Calculated properties

Formula; Space group; Case; Theory; Remark; Result; experimental value
PdBa2O3; Immm, No. 71; -; HSE06; -; theoretical direct gap Eg^dir 2.13 eV; -
GaP with 5×10¹⁶ cm⁻³ Zn at +0.52% strain; -; -; VASP (r²SCAN); the next with an even envelope; energy splitting to the next level 30.2 meV; -
Cs2S; P-3m1, No. 164; -; HSE06+D3; -; total magnetic moment per atom 0.00 Bohr magnetons per atom; -
cubic SnMg2; -; -; r2SCAN; -; total magnetic moment per atom 0.00 Bohr magnetons per atom; -
SiO2: α-quartz with 2 O removed, structure e52329; -; -; our DFT code (PBEsol); -; ΔE vs. initial structure -0.01 eV; -
CaCrO4; I41/amd; -; r²SCAN+rVV10; -; "crystal density 3.22 g/cm^3; ΔE vs. competing phases -167 meV per atom; energy of cohesion 5.46 eV per atom"; density 3.22 g/cm³ (293 K)
Cd3(OH)6·2H2O; C2/m, No. 12; -; r²SCAN+D4; -; formation enthalpy -1.14 eV per atom; -
Be2HgF6; C2/c, No. 15; -; HSE06; -; theoretical band gap 5.10 eV; -
HfN/HfO2 (2.1 nm)/SiO2 (0.5 nm) with 1 C and 2 N in the oxygen plane; -; -; our DFT code (LDA); -; "gate threshold voltage 0.0381 V; decimal logarithm of the gate-oxide leakage current density -2.89 A/cm²; number of channel carriers per unit area 11.9 10¹²/cm²; Φm,eff 4.24 eV; work of separation per unit area 8.89 J/m^2"; -
O3-CrLiO2; -; -; r²SCAN+U; -; total magnetic moment per atom 0.00 Bohr magnetons per atom; -
orthorhombic RuScSi; -; -; PBEsol; -; total magnetic moment per atom 0.00 Bohr magnetons per atom; -
GaAs doped to 10^18.7 cm⁻³ with zinc and grown at 800 °C with the anion chemical potential a fraction 0.3 of the way from the anion-poor to the anion-rich limit; -; -; our DFT code (r²SCAN); in holes, at the solubility limit; log₁₀(doping limit/cm⁻³) 20.37; -
Ge in Cu at 495 °C and +1.5 GPa; -; -; PBEsol; positive pressure is hydrostatic tension; "impurity–vacancy binding energy 0.227 eV; barrier height of the exchange jump 0.524 eV"; -
Ga-doped 4H-SiC (10^20.6 cm⁻³) grown at 2200 °C with an anion share of 1; -; -; HSE06 defect energies in mass action; -; solute supersaturation Δμ 0.858 eV; -
Mo7WN12; Cm, No. 8; compare: mixture; RPBE; -; "volume V from the Hammer–Hansen–Nørskov functional (RPBE) 10.25 Å3/atom; formation energy computed using the RPBE functional -0.198 eV per atom"; -
SnHfGeS6; P312, No. 149; -; HSE06; -; theoretical direct gap Eg^dir 1.61 eV; -